First-principles data

## KNaC2 in Pnma
r2SCAN shifted to the HSE06 gap results
index of refraction for a-polarized light (589 nm): 1.62
refractive index at 589 nm for light polarized along b: 1.86
real part of the refractive index for E ∥ c at 589 nm: 1.62

## YMnInS3 in Pnma
r2SCAN shifted to the HSE06 gap results
index of refraction for a-polarized light (589 nm): 3.31
refractive index at 589 nm for light polarized along b: 3.49
real part of the refractive index for E ∥ c at 589 nm: 3.80

## ZnGa2TeS3 in P1
r2SCAN shifted to the HSE06 gap results
principal refractive index at 589 nm (45° from a): 2.65
refractive index at 589 nm in a direction 54° from the b axis: 2.66
refractive index (589 nm, 49° from c): 2.70

## TiAt2Br in Amm2
r2SCAN+rVV10 shifted to the HSE06 gap results
index of refraction for a-polarized light (589 nm): 3.44
refractive index at 589 nm for light polarized along b: 2.60
real part of the refractive index for E ∥ c at 589 nm: 2.72

## K2PbTeO6 in R3
r2SCAN shifted to the HSE06 gap results
n⊥c (λ = 589 nm): 1.94
real part of the refractive index for E ∥ c at 589 nm: 1.83

## CaCrO(AsO4) in C2/c
r2SCAN+U shifted to the HSE06 gap results
refractive index at 589 nm for light polarized almost perpendicular to the bc plane: 1.86
refractive index at 589 nm for light polarized along b: 1.92
refractive index (589 nm, 7° from c): 2.02

## K3AgMg2F9 in C2/m
r2SCAN shifted to the HSE06 gap results
refractive index at 589 nm for light polarized along b: 1.48
refractive index (589 nm, 29° from c): 1.48
principal refractive index at 589 nm (31° from a): 1.54

## C14H12F2MnO6 in P2_1/c
r2SCAN+rVV10 shifted to the HSE06 gap results
refractive index (589 nm, 22° from c): 1.52
refractive index at 589 nm for light polarized along b: 1.82
principal refractive index at 589 nm (28° from a): 1.90

## Cs2CrBr2Cl2 in Cmce
r2SCAN+U+rVV10 shifted to the HSE06 gap results
index of refraction for a-polarized light (589 nm): 1.76
refractive index at 589 nm for light polarized along b: 1.85
real part of the refractive index for E ∥ c at 589 nm: 1.85

## CuFeBr2Cl2 in C2
r2SCAN+U+rVV10 shifted to the HSE06 gap results
refractive index (589 nm, 18° from c): 2.86
refractive index at 589 nm for light polarized almost perpendicular to the bc plane: 3.22
refractive index at 589 nm in a direction 16° from the b axis: 4.27

## Li2CaCdCl6 in R3
r2SCAN shifted to the HSE06 gap results
n⊥c (λ = 589 nm): 1.77
real part of the refractive index for E ∥ c at 589 nm: 1.76

## Li3La2PuSe6 in C2/m
r2SCAN+rVV10 shifted to the HSE06 gap results
589 nm index of refraction with vibration direction nearly normal to (001): 2.40
refractive index at 589 nm for light polarized along b: 2.54
principal refractive index at 589 nm (5° from a): 2.55

## CuTc2O8 in P-1
r2SCAN+rVV10 shifted to the HSE06 gap results
refractive index at 589 nm in a direction 44° from the b axis: 2.08
refractive index (589 nm, 44° from c): 2.14
principal refractive index at 589 nm (9° from a): 2.18

## (C10H10N2I)(PF6) in C2/m
r2SCAN+rVV10 shifted to the HSE06 gap results
refractive index at 589 nm for light polarized along b: 1.48
refractive index (589 nm, 29° from c): 1.72
principal refractive index at 589 nm (14° from a): 1.92

## NaPb2BiBr8 in P2/m
r2SCAN shifted to the HSE06 gap + spin-orbit coupling results
refractive index at 589 nm for light polarized along b: 2.44
principal refractive index at 589 nm (36° from a): 2.48
refractive index (589 nm, 37° from c): 2.53

## GdHfF7 in P21
r2SCAN shifted to the HSE06 gap results
principal refractive index at 589 nm (10° from a): 1.46
refractive index at 589 nm for light polarized along b: 1.46
589 nm index of refraction with vibration direction nearly normal to (001): 1.47

## CaPbI4 in C2/m
r2SCAN shifted to the HSE06 gap + spin-orbit coupling results
principal refractive index at 589 nm (13° from a): 2.38
refractive index (589 nm, 16° from c): 2.47
refractive index at 589 nm for light polarized along b: 2.50

## Cs3Hg2F9 in P-3m1
r2SCAN shifted to the HSE06 gap results
n⊥c (λ = 589 nm): 0.48
real part of the refractive index for E ∥ c at 589 nm: 0.97

## olivine manganese(III) phosphate
r2SCAN+U shifted to the HSE06 gap results
index of refraction for a-polarized light (589 nm): 1.99
refractive index at 589 nm for light polarized along b: 1.99
real part of the refractive index for E ∥ c at 589 nm: 1.85
measured: refractive index = 1.92 (purpurite, single crystal, at 589 nm, greatest principal value), refractive index = 1.85 (purpurite, single crystal, at 589 nm, least principal value)

## monoclinic lithium iron(III) phosphate
r2SCAN+U shifted to the HSE06 gap results
refractive index at 589 nm normal to the bc plane: 1.75
refractive index at 589 nm for light polarized along b: 1.76
real part of the refractive index for E ∥ c at 589 nm: 1.77

## TaTeO5 in P1
r2SCAN shifted to the HSE06 gap results
principal refractive index at 589 nm (37° from a): 2.16
refractive index (589 nm, 21° from c): 2.27
refractive index at 589 nm in a direction 33° from the b axis: 2.39

## RbTl2YCl6 in R3
r2SCAN shifted to the HSE06 gap + spin-orbit coupling results
n⊥c (λ = 589 nm): 1.86
real part of the refractive index for E ∥ c at 589 nm: 1.82

## KLiTcBr6 in P-31c
r2SCAN+rVV10 shifted to the HSE06 gap results
n⊥c (λ = 589 nm): 2.14
real part of the refractive index for E ∥ c at 589 nm: 2.08

## C3H8ON2 in Fdd2
r2SCAN+rVV10 shifted to the HSE06 gap results
index of refraction for a-polarized light (589 nm): 1.58
refractive index at 589 nm for light polarized along b: 1.51
real part of the refractive index for E ∥ c at 589 nm: 1.60